First-principles data

RuPt2AgRh4 (space group R-3m, No. 166) by MACE-MPA-0 (machine-learned potential) -> formation energy 0.3 eV per atom
MgLaYO4 (space group Aem2, No. 39) by PBEsol -> formation energy -3.3 eV per atom
SrPtAs2 (space group Cmcm) by AM05 (remark: doubtful: it includes the strain energy of another functional's geometry) -> formation energy -0.8 eV per atom
AuHg2GaSe3S (space group Cm, No. 8) by PBEsol -> formation energy -0.3 eV per atom
NiPd3Au3Al (space group C2/c, No. 15) by PBEsol -> formation energy -0.3 eV per atom
MnCo2PdNi4 (space group Pmmm) by OFR2 (remark: doubtful: it includes the strain energy of another functional's geometry) -> formation energy 0.0 eV per atom
Ru3AgCu4 (space group P2/m, No. 10) by PET-OMat-S (machine-learned potential) -> formation energy 0.3 eV per atom
CdZn3SeTe3 (space group Amm2) by PET-OMat-S (machine-learned potential) -> formation energy -0.5 eV per atom
ordered Mg0.25Cd0.25Hg0.5Te (space group Pmm2, No. 25) by PET-OMAD-S (machine-learned potential) -> formation energy -0.4 eV per atom
TiV2SSe5 (space group P3m1) by rev-vdW-DF2 -> formation energy -0.9 eV per atom
BeCd3S4 (space group I-42m, No. 121) by AM05 -> formation energy -0.7 eV per atom
VPt4Si5 (space group P3m1, No. 156) by r2SCAN -> formation energy -0.5 eV per atom
UPtIn (space group P-62m, No. 189) by PET-OMat-S (machine-learned potential) (remark: doubtful: it relaxed to a cell whose proportions differ from the given one's by over 8%) -> formation energy -0.5 eV per atom
Cd6Zn2Se5Te3 (space group P3m1) by N12 (remark: doubtful: it includes the strain energy of another functional's geometry) -> formation energy -0.5 eV per atom
IrCo5Ni (space group Cmcm, No. 63) by MACE-MPA-0 (machine-learned potential) -> formation energy 0.0 eV per atom
V3Rh3Co2 (space group Immm) by PET-OMat-S (machine-learned potential) -> formation energy -0.3 eV per atom